r2SCAN gives CoPtBe2 (Fm-3m) a largest atomic moment of 1.00 μB, a magnetisation of 0.00 T, a size of the spin polarisation at Fermi level of 0.00 % and a lead of parallel spins over the best other order of -45 meV per magnetic atom.
r2SCAN gives TiCu3Au2 (Pmm2) a largest atomic moment of 0.73 μB, a magnetisation of 0.04 T, a size of the spin polarisation at Fermi level of 8 % and a lead of parallel spins over the best other order of -8 meV per magnetic atom.